Computed values

Calculations on InBi2SbS2Te4 (Pm) with r2SCAN+rVV10 yield a highest zone-centre vibration of the computed cell of 219.6 cm⁻¹.

Calculations on In2AsP (P-4m2) with PBE+D3(BJ) yield a highest zone-centre vibration of the computed cell of 307.9 cm⁻¹.